{"compound": "FeRh3Ir intermetallic", "space_group": "P2_1/m", "method": "r²SCAN", "ħω_p [eV]": 3.21, "root-mean-square Fermi velocity [×10⁵ m/s]": 2.36, "bulk resistivity × electron mean free path [×10⁻¹⁶ Ω m²]": 12.4, "lowest free-carrier plasma energy [eV]": 3.01, "plasma frequency along the direction where it is highest [eV]": 3.33, "resistivity–mean free path product along the best axis [×10⁻¹⁶ Ω m²]": 11.7}
{"compound": "Tb(NO3)3", "space_group": "P2_1/c", "method": "r2SCAN+rVV10", "in-plane electron effective mass [m_e]": 2.8, "electron density-of-states effective mass [m_e]": 3.4, "conduction-band effective DOS at 300 K [cm⁻³]": 1.6e+20, "E_CB2 − E_CB1 [eV]": 0.06, "effective hole mass [m_e]": 14, "in-plane hole mass [m_e]": 10}
{"compound": "Y4MgRh2Cu intermetallic", "space_group": "P4/mmm", "method": "r²SCAN", "per-atom electron population of the occupied Y(4d) states": 2.2, "mean energy of the filled yttrium 4d states measured from the Fermi level [eV]": -2.00, "per-atom electron population of the occupied Rh(4d) states": 8.4, "mean energy of the filled rhodium 4d states measured from the Fermi level [eV]": -2.32, "per-atom electron population of the occupied Cu(3d) states": 9.7, "mean energy of the filled copper 3d states measured from the Fermi level [eV]": -3.20}
{"compound": "LaRhCuGa2 intermetallic", "space_group": "P4/nmm", "method": "r²SCAN", "nearest-neighbour bond length d(Cu–Ga) [angstrom]": 2.48, "nearest-neighbour bond length d(Rh–Ga) [angstrom]": 2.48, "nearest-neighbour bond length d(La–Rh) [angstrom]": 3.26}
{"compound": "Cu2FeF6", "space_group": "P21/c", "method": "r2SCAN+U", "11 component of the elastic stiffness tensor in Voigt notation [GPa]": 86.4, "12 component of the elastic stiffness tensor in Voigt notation [GPa]": 31.1, "13 component of the elastic stiffness tensor in Voigt notation [GPa]": 43.5, "22 component of the elastic stiffness tensor in Voigt notation [GPa]": 50.3, "23 component of the elastic stiffness tensor in Voigt notation [GPa]": 51.2, "33 component of the elastic stiffness tensor in Voigt notation [GPa]": 160}
{"compound": "CsSrAsBr6", "space_group": "P312", "method": "r2SCAN+rVV10 shifted to the HSE06 gap", "refractive index n (λ → ∞)": 1.91, "electronic part of the relative permittivity (εel)": 3.65, "real part of the complex refractive index at 589 nm": 2.00, "Δn(λ → ∞)": 0.007, "birefringence at 589 nm": 0.011, "Abbe value": 13}
{"compound": "Mn4CuGaC2", "space_group": "P-6m2", "method": "r²SCAN", "EFG Vzz (Cu) [×10²¹ V/m²]": -5.46, "Cu quadrupolar asymmetry parameter ηQ": 0.00, "modulus of the copper nuclear quadrupole coupling e²Qq/h [MHz]": 29.1, "frequency of the uppermost Cu NQR line [MHz]": 14.5, "EFG Vzz (Ga) [×10²¹ V/m²]": -9.76, "Ga quadrupolar asymmetry parameter ηQ": 0.00}
{"compound": "Ag2HgSI2", "space_group": "Cmc2_1", "method": "r2SCAN+rVV10", "calculated lowest direct bandgap [eV]": 1.74, "calculated fundamental gap including spin–orbit effects [eV]": 1.61}